formula	symmetry	case	functional	remark	result
Pd5Ni4	Immm	-2% uniaxial strain along [100]	r2SCAN meta-GGA	-	longest Pd bond length in the first coordination shell 2.779 Å; mean transverse normal strain 0.693 %
Pd2B	Pnnm	+1.5% biaxial strain in the (001) plane	r2SCAN meta-GGA	-	longest Pd bond length in the first coordination shell 2.167 Å; strain along the (001) plane normal -1.567 %
MnPdSeS3	Cm	-0.8% uniaxial strain along [010]	r2SCAN+rVV10	-	longest Pd bond length in the first coordination shell 2.498 Å; mean transverse normal strain 0.475 %
BaSrPdAg3Ga4	I212121	+3% uniaxial strain along [001]	r2SCAN meta-GGA	-	longest Pd bond length in the first coordination shell 2.587 Å; mean transverse normal strain -1.269 %
LuPdAl	Pnma	+3% uniaxial strain along [001]	r2SCAN meta-GGA	-	longest Pd bond length in the first coordination shell 2.977 Å; mean transverse normal strain -1.080 %
ZrPd6Ga	Amm2	+0.5% biaxial strain in the (001) plane	r2SCAN meta-GGA	-	longest Pd bond length in the first coordination shell 2.891 Å; strain along the (001) plane normal -0.456 %
PdNb2S6	C2/m	+2% uniaxial strain along [010]	r2SCAN+D3(BJ)	-	longest Pd bond length in the first coordination shell 2.338 Å; mean transverse normal strain -0.382 %
Ca2Pd6Ga	C2/m	+2% uniaxial strain along [100]	r2SCAN meta-GGA	-	longest Pd bond length in the first coordination shell 3.222 Å; mean transverse normal strain -0.670 %
BaPdRhGe2	F222	at 1.5 GPa	r2SCAN meta-GGA	-	longest Pd bond length in the first coordination shell 2.506 Å; change in cell volume -2.573 %
Co2Pd2Cu3	Imm2	+1% uniaxial strain along [100]	DFT (PBEsol)	-	longest Pd bond length in the first coordination shell 2.641 Å; mean transverse normal strain -0.333 %
Pd5Zn3	Cmmm	+1.5% biaxial strain in the (010) plane	r2SCAN meta-GGA	-	longest Pd bond length in the first coordination shell 3.060 Å; strain along the (010) plane normal -1.809 %
Hf2PdN	Cmcm	-	r2SCAN meta-GGA	-	longest Pd bond length in the first coordination shell 3.395 Å
Co2Pd6Ni	Fmmm	-	r2SCAN meta-GGA	-	longest Pd bond length in the first coordination shell 2.830 Å
Fe2PdAl2B2	Cmmm	-0.8% biaxial strain in the (001) plane	DFT (PBEsol)	-	longest Pd bond length in the first coordination shell 2.853 Å; strain along the (001) plane normal 0.682 %
Ru2PdNi3GeSi2	Ama2	at 3 GPa	r2SCAN meta-GGA	-	longest Pd bond length in the first coordination shell 3.089 Å; change in cell volume -1.272 %
NiPd2CuSn4	C2/m	-2.4% uniaxial strain along [001]	r2SCAN meta-GGA	-	longest Pd bond length in the first coordination shell 2.741 Å; mean transverse normal strain 0.980 %
K4NiPdS4	C2/m	-2.4% biaxial strain in the (001) plane	HSE06 hybrid DFT	-	longest Pd bond length in the first coordination shell 2.366 Å; strain along the (001) plane normal 1.714 %
PdNiGe2	P21/m	at 3 GPa	r2SCAN meta-GGA	-	longest Pd bond length in the first coordination shell 2.920 Å; change in cell volume -1.980 %
Zr3PdSi3	C2/m	+4.5% biaxial strain in the (001) plane	r2SCAN meta-GGA	-	longest Pd bond length in the first coordination shell 2.515 Å; strain along the (001) plane normal -3.093 %
Cs2PdF3Br	Amm2	-	HSE06 hybrid DFT	-	longest Pd bond length in the first coordination shell 2.014 Å
MnP-type PdGe	Pnma	at 5 GPa	r2SCAN meta-GGA	-	longest Pd bond length in the first coordination shell 2.943 Å; change in cell volume -3.272 %
Fe2CoPd	Cmmm	+0.5% biaxial strain in the (001) plane	DFT (PBEsol)	-	longest Pd bond length in the first coordination shell 3.186 Å; strain along the (001) plane normal -0.436 %
Pd8Se7S	P1	at 3 GPa	r2SCAN meta-GGA	-	longest Pd bond length in the first coordination shell 2.469 Å; change in cell volume -2.611 %
VFe2Pd6	Fmmm	-1% uniaxial strain along [001]	DFT (PBEsol)	doubtful	longest Pd bond length in the first coordination shell 2.828 Å; mean transverse normal strain 0.380 %
Fe2PtPd4Ni5	Pm	+0.75% biaxial strain in the (001) plane	DFT (PBEsol)	-	longest Pd bond length in the first coordination shell 2.759 Å; strain along the (001) plane normal -0.698 %
La4PdO7	C2/m	-0.5% uniaxial strain along [001]	HSE06 hybrid DFT	-	longest Pd bond length in the first coordination shell 2.025 Å; mean transverse normal strain 0.128 %
PdAg2Se	Cmcm	-1.5% biaxial strain in the (001) plane	r2SCAN meta-GGA	-	longest Pd bond length in the first coordination shell 2.432 Å; strain along the (001) plane normal 2.358 %